Simulation summary

Compound & Symmetry & Case & Functional & Remark & Result \\
\hline
one N atom replacing one O atom in a-InGaZnO$_{4}$ at a reduced density of 4.75 g/cm³ & - & O site originally coordinated by Ga (1.86 Å) and three Zn (1.96, 2.00, 2.07 Å), E$_{F}$ at the CBM, referenced to ½N$_{2}$ and ½O$_{2}$ & HISS & a learned potential made the glass; not checked against measurements, and a related check on crystals missed; a single hole may be bound too weakly; one site in one model & formation energy of the defect in the 0 charge state 5.29 eV \\
SiO$_{2}$ film on Si$_{3}$N$_{4}$ & - & N atom (bonded to 3 Si at 1.69 to 1.75 Å; 2.7 Å from the defect's centre; 6.5 Å into the amorphous Si3N4 from the interface) at an N vacancy (charge -2; spin moment 1 μB; 4.6 Å into the amorphous Si3N4 from the interface) in a stack & PBEsol ΔSCF on HSE06 geometries & atoms' shifts narrowly missed their lab check; one small model of the interface; the mean of any spin-split line; atoms move off their sites & ΔE$_{B}$(N 1s) relative to the same atom in the defect-free system -1.00 eV \\
Ta & Im-3m & Cu migration by the vacancy mechanism, path: the lowest for long-range travel, on Ta's site, paired with a vacancy of Ta & DFT (r2SCAN) & the same calculation in PBEsol missed its lab check & minimum eigenvalue of ΔP$_{ij}$ = P$_{ij}$(saddle) − ⟨P$_{ij}$(ground state)⟩, averaged over orientations, P being the elastic dipole tensor (positive for expansion) 2.4 eV; middle eigenvalue of ΔP = P$_{saddle}$ − ⟨P$_{ground}$ state⟩, with ⟨ ⟩ the average over orientations (positive for lattice expansion) 2.4 eV; max. principal value of the migration dipole tensor, transition state minus orientational average of the ground state (> 0 for expansion) 3.9 eV \\
the first transition state in the aqueous cleavage of the Si-O bond of Si(OH)-O at a corner of the prism Si6O9, on the edge between its two triangles, whose other corners bear H (a cluster model of SiO2) by acid hydrolysis with H3O⁺ & - & 3 further explicit waters, etchant at 1 mol/L, associative path; at this point: Si-O forms & ωB97M-V/SMD//B3LYP-D4 & - & Si-O WBO (bond to leaving group) 0.69; intrinsic atomic orbital partial charge on the central silicon atom 1.91 e; IAO atomic charge on the departing O atom -1.00 e; bond order (Wiberg) of the nascent Si–O bond 0.17 \\
amorphous Si$_{3}$N$_{4}$ with 4.3 NH$_{2}$ and 4.3 NH per 100 Å² of surface & - & reaction N-H* + TiCl4 → N-TiCl3* + HCl at a full inhibitor layer of acetic acid (bound by AcOH + NH2* → C2H3O2* + NH3; 4.3 per nm²), less one molecule per cell,, surface cell area 1.16 nm² & r2SCAN+rVV10 & one patch of a glass that a learned potential made; the slab has a lower form & d$_{TS}$(Ti–N), reacting atoms 1.96 Å; d$_{TS}$(N–H), reacting atoms 1.39 Å; d$_{TS}$(Ti–Cl), reacting atoms 3.40 Å; d$_{TS}$(H–Cl), reacting atoms 1.49 Å \\
Σ59 (553)[1-10] symmetric tilt grain boundary in fluorite CoSi2 & - & - & DFT (r2SCAN) & not checked against measurements; may include another fault beside the boundary; a lower structure may exist; may depend on the cell's size & ideal work of separation 2.69 J/m^2 \\
wurtzite Al$_{0.67}$Sc$_{0.33}$N(0001) thin-film capacitor with its top and bottom Al(111) electrodes shorted together & - & 8 cation planes thick, ordered alloy with zigzag chains of the rarer cation, fcc Al strained to fit the film, abrupt single-domain model, with 1/3 H added for each outermost cation at its top interface, polarized away from the top interface, planes counted from the interface that the polarization points away from & r2SCAN+rVV10 & not checked against measurements; an electrode reconstructed & out-of-plane component of the cation–anion relative polar displacement for cation layer 1 0.48 Å; out-of-plane component of the cation–anion relative polar displacement for cation layer 2 0.51 Å; out-of-plane component of the cation–anion relative polar displacement for cation layer 3 0.52 Å; out-of-plane component of the cation–anion relative polar displacement for cation layer 4 0.51 Å; out-of-plane component of the cation–anion relative polar displacement for cation layer 5 0.51 Å; out-of-plane component of the cation–anion relative polar displacement for cation layer 6 0.51 Å \\
clean, distorted cubic TaN(100) surface & - & Cl atom (in ClH2Si; bonded to Si, and to Ta of the surface) of reacted SiH2Cl2 (split into ClH2Si (on Ta) and Cl (on Ta)), 0.65 nm⁻² coverage & r2SCAN ΔSCF on r2SCAN+rVV10 geometries & not checked against measurements; the thin slab distorts; the surface is metastable, as it has a lower form; the slab is probably too thin, so it may be 0.4 eV off; other products may be lower & ΔE$_{B}$(Cl 2p3/2) relative to Si-bonded Cl in SiH$_{2}$Cl$_{2}$ gas with the surface's pre-adsorption work function added -3.08 eV; Cl 2p3/2 BE shift, initial-state part (adsorbate-free surface WF added, reference: Cl bonded to Si in gas-phase SiH$_{2}$Cl$_{2}$) -0.45 eV; Cl 2p3/2 BE shift due to final-state effects, referenced to Cl bound to Si in SiH$_{2}$Cl$_{2}$ vapor (WF of the adsorbate-free surface added to the BE) -2.63 eV \\
amorphous In-Ga-Zn oxide (In:Ga:Zn = 2:1:2) & - & O atom (bonded to 3 In; 2.81 Å from the defect) at an O vacancy holding one H (charge +1; as H on metal; the missing O was bonded to 3 In and 1 Ga; nearest metals Ga at 1.9 Å, In at 2.2 Å, In at 2.4 Å, In at 2.5 Å and Ga at 3.4 Å) & HSE06 on r2SCAN geometries & such values missed their lab check; a learned potential made the glass & ¹⁷O NMR quadrupolar coupling parameter C_Q -4.41 MHz \\
gas-phase dissociative electron attachment e⁻ + MoEtCl4 → MoEtCl3 + Cl⁻ & - & - & r2SCAN-D4//ωB97X-D3(BJ) & not checked against measurements & thermodynamic threshold (T = 0 K) -1.24 eV \\
Ag & - & migration of the $\mathrm{Pd_{Ag}}$–$\mathrm{V_{Ag}}$ pair, path: the lowest for long-range travel & DFT (r2SCAN) & - & E$_{m}$ 1.01 eV \\
H diffusion along the symmetric tilt grain boundary of hcp Ru with boundary plane (11$\bar{2}$2) and tilt axis [1$\bar{1}$00] & - & - & RPBE & the same calculation in r2SCAN missed its lab check & interstitial H E$_{m}$ ∥ [1$\bar{1}$00] 0.59 eV; interstitial H E$_{m}$ ∥ [11$\bar{2}$$\bar{3}$] 0.44 eV \\
the gas-phase ion-pair formation e⁻ + CF3COOH → CF3CO⁺ + OH⁻ + e⁻ & - & parent molecule: trifluoroacetic acid & PBE0-D3(BJ)//ωB97X-D3(BJ) & not checked against measurements & thermodynamic threshold (T = 0 K) 11.77 eV \\
TiAl$_{3}$ & I4/mmm & molybdenum atom occupying a titanium lattice site, chemical-potential range limited by precipitation of the pure elements or by vacancies forming spontaneously, without other compounds as competing phases & optB86b-vdW on r2SCAN geometries & not checked against measurements & Mo impurity formation energy in the Ti-rich limit, referenced to bulk Mo 0.20 eV; Mo impurity formation energy in the Al-rich limit, referenced to bulk Mo -1.41 eV \\
third transition state in the aqueous cleavage of the Si-Ge bond of Si(GeH3)(OH)2-GeH3 (a cluster model of SiGe) by water (helped by NH3) & - & 3 further explicit waters, etchant at 1 mol/L, associative path; at this point: H transfer & B3LYP-D4/C-PCM & - & distance between the central Si and the leaving Ge 4.171 Å; imaginary frequency magnitude 1273 1/cm \\
($\bar{1}$11)-oriented monoclinic ZrO$_{2}$ after surface hydroxylation (4.5 × 10¹⁴ OH/cm² in bridging sites) & - & surface Zr atom (bonded to 6 O, and to S of the adsorbate; 1.6 Å below the adsorbate-free surface's top heavy atom) beside intact adsorbed EtSH, 0.75 nm⁻² coverage & PBEsol ΔSCF on r2SCAN+rVV10 geometries & its lab check passed, but had no case like this; at best metastable, as a reacted form is lower; less sure for a transition metal in a compound & Zr 3d5/2 binding energy shift relative to the substrate peak -0.25 eV \\